Simulation summary

crystal & method & d(ad–S), shortest, most stable site [Å] & vertical distance above the outermost atom of the clean surface, at the minimum-energy site [Å] & Bader charge at the preferred adsorption site [e] & magnitude of the adatom's Hirshfeld magnetic moment (spin only) at the lowest-energy site [μ_B] \\
\hline
Pt adatom on monolayer WS2, biaxial tensile strain ε = 3%, single-adatom limit & r2SCAN+rVV10 & 2.31 & 1.18 & 0.05 & 0.00 \\